Computed values

bixbyite In$_{2}$O$_{3}$, N in an interstitial position (N$_{i}$), charge +2, spin 1/2, about C1 symmetry, nucleus: O with 1 N at 1.34 Å and 2 In at 2.21 to 2.27 Å, 1.34 Å from the atom with the most spin | HSE06 | ¹⁷O HFC principal value A$_{ii}$ (lowest in magnitude): 10.5 MHz | ¹⁷O A-tensor eigenvalue of intermediate magnitude: 12.7 MHz | ¹⁷O HFC principal value A$_{ii}$ (greatest in magnitude): -68.4 MHz | core correction A$_{1c}$ to the ¹⁷O Fermi-contact hyperfine coupling: 19.8 MHz
a-GaZnO (Ga:Zn = 2:1), O atom (bonded to 2 Ga and 1 Zn; 2.91 Å from the defect) at an O vacancy (charge 0; the missing O was bonded to 2 Ga and 1 Zn; nearest metals Ga at 1.5 Å, Ga at 1.6 Å, Zn at 3.3 Å, Ga at 3.3 Å and Ga at 3.5 Å) | HSE06 on r2SCAN geometries (remark: such values missed their lab check; a learned potential made the glass) | ¹⁷O quadrupole coupling constant (C_Q): 3.34 MHz
vapor-phase ligand metathesis of SiH$_{2}$I$_{2}$ with SiCl$_{4}$ giving SiHClI$_{2}$ and SiHCl$_{3}$ | ωB97X-D3(BJ) | ΔS$_{r}$(T = 298 K, P = 1 bar): 19.2 J/(mol K) | ΔZPE of reaction: 1.3 kJ/mol
zinc-blende BAs, Be–H complex (Be$_{B}$–H$_{i}$), charge state 0 | r²SCAN (remark: such values missed their lab check, which had only other elements; one k-point can split like atoms by about 0.3 eV) | initial-state ΔE$_{B}$(B 1s) w.r.t. perfect crystal (avg. of 2 atoms at r = 3.1 Å from defect center, lower-valued of 2 site types at this r): 0.01 eV | boron 1s initial-state chemical shift in binding energy, referenced to the perfect lattice and averaged over the 2 atoms in the higher-valued of 2 distinct sets lying 3.1 Å from the centre of the defect: 0.10 eV | initial-state B 1s BE shift vs. pristine bulk (one atom, 3.4 Å from defect center): 0.33 eV | initial-state B 1s BE shift vs. pristine bulk (one atom, 3.5 Å from defect center): -0.02 eV | mean initial-state B 1s binding energy shift of 3 atoms at 3.8 Å from the defect centre, relative to the pristine crystal: -0.07 eV
bare (001) surface of C54-TiSi$_{2}$, C atom (bonded to 3 H and O) of intact adsorbed SiMe3(OMe), 0.64 nm⁻² coverage | r2SCAN ΔSCF on r2SCAN+rVV10 geometries (remark: its lab check passed, but had no case like this; the thin slab distorts; the surface is metastable, as it has a lower form; at best metastable, as a reacted form is lower; a bond of the surface opens) | E$_{B}$(C 1s) (E$_{F}$ = 0, calibrated to one experimental line): 287.10 eV
amorphous multicomponent oxide with In, Ga and Zn cations in a mole ratio of 5:1:6, O atom (bonded to 2 In and 2 Zn; to 2 In and 3 Zn without the defect; 2.90 Å from the defect) at an O vacancy (charge 0; the missing O was bonded to 1 In and 2 Zn; nearest metals In at 1.3 Å, Zn at 1.7 Å, Zn at 2.7 Å, Zn at 2.8 Å and Zn at 3.2 Å) | LAK on r2SCAN geometries (remark: such values missed their lab check; a learned potential made the glass; includes a lasting rearrangement of the glass) | ¹⁷O quadrupole coupling constant (C_Q): 2.45 MHz
amorphous In-Ga oxide (In:Ga = 1:5), Ga atom (bonded to 5 O; 3.67 Å from the defect) at an O vacancy holding two H (charge +2; as one H on metal and a hydroxyl; the missing O was bonded to 3 Ga; nearest metals Ga at 1.9 Å, Ga at 2.2 Å, Ga at 2.3 Å, In at 3.5 Å and Ga at 3.7 Å) | r²SCAN (remark: such values missed their lab check; a learned potential made the glass) | ⁷¹Ga C_Q: 21.5 MHz | quadrupolar asymmetry parameter η$_{Q}$: 0.58
vacuum-separated ZrO$_{2}$ ($\bar{1}$11) slab containing 6 cation layers and constructed from the monoclinic structure (space group P21/c), bare, doped with 1 N for O and 1 F for O per 44 Å² cell, dopants in the middle layers | LDA on r2SCAN+rVV10 geometries (remark: not checked against measurements) | N solution energy with HF and NH$_{3}$ as sources and H$_{2}$O as sink: 1.563 eV per N | magnitude of the dopant-induced change in the vacuum potential step across the slab: 0.10 eV